| Formula | Case | Method | Remark | Dissociation energy at 0 K [eV] |
|---|---|---|---|---|
| gas-phase dissociation ZrCl4(NCMe)⁻ (in loosely held pieces) → ZrCl3(NCMe) + Cl⁻ | NCMe: acetonitrile | ωB97M-V//ωB97X-D3(BJ) | not checked against measurements | 2.43 |
| gas-phase dissociation InH3(OMe2)⁺ (rearranged) → InH2(OMe2) + H⁺ | - | ωB97M-V//ωB97X-D3(BJ) | not checked against measurements; DFT may falsely share the charge between the ion's pieces | 8.04 |